Formula; Symmetry; Functional; Result
monoclinic LiMnFeO₃; #8; r2SCAN+U; "magnetisation with spins free to turn 0.00 T; net moment per magnetic atom with spins free to turn 0.00 μB"
orthorhombic Na₂CrN₂; #72; DFT-PBEsol; volume 12.9 Å³/atom
trigonal LaZrO₂; #143; DFT (r2SCAN); formation energy -2.90 eV/atom
AuScS2; R-3m; r2SCAN+rVV10; formation energy -1.37 eV/atom